crystal  space group  functional  remark  result
Zn$_{2}$Ag$_{4}$Si$_{2}$Se$_{3}$S$_{5}$  P1  r2SCAN meta-GGA  -  reciprocal of the direction-averaged inverse hole effective mass 0.742 m_0; G$_{Hill}$ 19.32 GPa; polycrystalline Young's modulus (Hill) 52.50 GPa; highest Gamma-point phonon wavenumber of the calculated cell 506.9 1/cm; excess enthalpy over a mechanical mixture of Pc Ag$_{2}$ZnSiS$_{4}$ and Pc Ag$_{2}$ZnSiSe$_{4}$ 0.622 meV/atom; Poisson's ratio (Voigt–Reuss–Hill average) 0.359
In$_{2}$Al$_{2}$P$_{2}$AsSb  P1  SOGGA  -  reciprocal of the direction-averaged inverse hole effective mass 0.159 m_0; excess enthalpy over a mechanical mixture of I$\bar{4}$ In$_{4}$P$_{2}$AsSb and I$\bar{4}$ Al$_{4}$P$_{2}$AsSb -1.569 meV/atom
TlSe-type KInS2  I4/mcm  TASK  -  reciprocal of the direction-averaged inverse hole effective mass 1.120 m_0
GaScAg$_{2}$SSe$_{3}$  P1  DFT-LDA  -  reciprocal of the direction-averaged inverse hole effective mass 0.774 m_0
ZrHf2SSe5  P3m1  MS-PBEl  -  reciprocal of the direction-averaged inverse hole effective mass 0.278 m_0
Ag3VS3Se  R3m  r2SCAN meta-GGA  -  reciprocal of the direction-averaged inverse hole effective mass 0.717 m_0
Li$_{8}$PoTe$_{3}$  Pm$\bar{3}$m  DFT (PBEsol)  -  reciprocal of the direction-averaged inverse hole effective mass 0.418 m_0; G$_{Hill}$ 17.97 GPa; polycrystalline Young's modulus (Hill) 43.94 GPa; highest Gamma-point phonon wavenumber of the calculated cell 394.9 1/cm; excess enthalpy over a mechanical mixture of Fm$\bar{3}$m Li$_{2}$Po and Fm$\bar{3}$m Li$_{2}$Te 1.637 meV/atom; Poisson's ratio (Voigt–Reuss–Hill average) 0.222
Zn$_{2}$BeMgS$_{4}$  P3m1  PBEsol+U  -  reciprocal of the direction-averaged inverse hole effective mass 0.603 m_0
InPtZrLi  F$\bar{4}$3m  r2SCAN meta-GGA  -  reciprocal of the direction-averaged inverse hole effective mass 0.669 m_0
LuSr$_{2}$AsO$_{6}$  Fm$\bar{3}$m  r2SCAN meta-GGA  doubtful  reciprocal of the direction-averaged inverse hole effective mass 1.581 m_0
AgIn2AsS2  I-4m2  rMGGAC  -  reciprocal of the direction-averaged inverse hole effective mass 0.338 m_0
Ge$_{4}$S$_{7}$O  P1  DFT (PBEsol)  -  reciprocal of the direction-averaged inverse hole effective mass 0.711 m_0; G$_{Hill}$ 15.71 GPa; polycrystalline Young's modulus (Hill) 37.33 GPa; highest Gamma-point phonon wavenumber of the calculated cell 749.5 1/cm; excess enthalpy over a mechanical mixture of P41212 GeO$_{2}$ and P41212 GeS$_{2}$ 25.04 meV/atom; Poisson's ratio (Voigt–Reuss–Hill average) 0.188
CuInAl3GaS8  R3m  DFT (PBEsol)  -  reciprocal of the direction-averaged inverse hole effective mass 0.875 m_0; G$_{Hill}$ 38.81 GPa; polycrystalline Young's modulus (Hill) 101.9 GPa; c$_{11}$ 156.7 GPa; c$_{12}$ 62.56 GPa
SrHN  I4mm  DFT (PBEsol)  -  reciprocal of the direction-averaged inverse hole effective mass 0.804 m_0; G$_{Hill}$ 25.05 GPa; polycrystalline Young's modulus (Hill) 66.22 GPa; c$_{11}$ 132.4 GPa; c$_{12}$ 27.65 GPa
RbLuRuH6  F-43m  r2SCAN+D3(BJ)-ATM  doubtful  reciprocal of the direction-averaged inverse hole effective mass 4.143 m_0
Fr3CsCuBr3  Amm2  vdW-DF2  doubtful  reciprocal of the direction-averaged inverse hole effective mass 2.188 m_0
Mg2Cd4SeSTe4  C2  MS1  -  reciprocal of the direction-averaged inverse hole effective mass 0.433 m_0
BeRb$_{4}$P$_{2}$  R$\bar{3}$m  DFT (PBEsol)  -  reciprocal of the direction-averaged inverse hole effective mass 1.695 m_0; G$_{Hill}$ 7.82 GPa; polycrystalline Young's modulus (Hill) 20.33 GPa; c$_{11}$ 29.76 GPa; c$_{12}$ 11.74 GPa; c$_{13}$ 7.07 GPa
TaTlCs$_{2}$Se$_{4}$  I$\bar{4}$2m  r2SCAN+D3(BJ)-ATM  doubtful  reciprocal of the direction-averaged inverse hole effective mass 1.416 m_0
AlGaInYP$_{4}$  Pm  optPBE-vdW  -  reciprocal of the direction-averaged inverse hole effective mass 0.860 m_0
ScKSSe  P3m1  DFT-LDA  doubtful  reciprocal of the direction-averaged inverse hole effective mass 0.460 m_0
YBO$_{2}$Se  Cmc2$_{1}$  AM05  doubtful  reciprocal of the direction-averaged inverse hole effective mass 0.701 m_0
PbCdNa$_{2}$S$_{2}$Se$_{2}$  Fmm2  DFT (PBEsol)  doubtful: the gap is so narrow that the bands may be inverted  reciprocal of the direction-averaged inverse hole effective mass 1.287 m_0
Ga$_{2}$InSc$_{3}$N$_{6}$  P3m1  r2SCAN+SOC  -  reciprocal of the direction-averaged inverse hole effective mass 0.516 m_0
MgB2Se4  I4/m  r2SCAN+D3(BJ)-ATM  -  reciprocal of the direction-averaged inverse hole effective mass 0.549 m_0
Sn$_{2}$TiSr$_{3}$O$_{9}$  P$\bar{3}$m1  DFT (PBEsol)  doubtful  reciprocal of the direction-averaged inverse hole effective mass 1.051 m_0
AuAg$_{2}$RbS$_{2}$  C2/m  DFT (PBEsol)  -  reciprocal of the direction-averaged inverse hole effective mass 0.493 m_0; G$_{Hill}$ 7.61 GPa; polycrystalline Young's modulus (Hill) 19.22 GPa; Poisson's ratio (Voigt–Reuss–Hill average) 0.262; v$_{L}$ (polycrystal) 2.042 km s⁻¹
GaScAl2N4  Cm  DFT (PBEsol)  -  reciprocal of the direction-averaged inverse hole effective mass 0.649 m_0; G$_{Hill}$ 154.0 GPa; polycrystalline Young's modulus (Hill) 378.8 GPa; highest Gamma-point phonon wavenumber of the calculated cell 708.6 1/cm; excess enthalpy over a mechanical mixture of C2/m GaAl$_{3}$N$_{4}$ and C2/m GaSc$_{3}$N$_{4}$ 42.15 meV/atom; Poisson's ratio (Voigt–Reuss–Hill average) 0.230
NbCsNa$_{2}$O$_{4}$  I$\bar{4}$2m  r2SCAN+D3(BJ)  doubtful  reciprocal of the direction-averaged inverse hole effective mass 2.366 m_0
TlVF6  R-3m  DFT-LDA  -  reciprocal of the direction-averaged inverse hole effective mass 0.788 m_0; G$_{Hill}$ 11.88 GPa; polycrystalline Young's modulus (Hill) 32.23 GPa; c$_{11}$ 73.69 GPa; c$_{12}$ 31.09 GPa
PdZnLa$_{2}$O$_{6}$  R$\bar{3}$  DFT (PBEsol)  -  reciprocal of the direction-averaged inverse hole effective mass 2.252 m_0; G$_{Hill}$ 50.51 GPa; polycrystalline Young's modulus (Hill) 137.6 GPa; c$_{11}$ 252.9 GPa; c$_{12}$ 144.3 GPa
Ca$_{2}$AsF  Pmmn  DFT (PBEsol)  -  reciprocal of the direction-averaged inverse hole effective mass 0.303 m_0; G$_{Hill}$ 31.22 GPa; polycrystalline Young's modulus (Hill) 78.67 GPa; highest Gamma-point phonon wavenumber of the calculated cell 320.9 1/cm; Poisson's ratio (Voigt–Reuss–Hill average) 0.260; v$_{L}$ (polycrystal) 5.388 km s⁻¹